Simulation summary

- RhGa4 (P-421c): HSE12 density of states within about 0.2 eV of the Fermi level 0.195 states/eV per atom
- beta-MoGe2 (I4/mmm), Er substituting for Mo, 1 in 9: PBEsol spin polarisation near the Fermi level -37.33 %, net spin moment of the cell 2.56 μB, largest spin moment on one atom 2.603 μB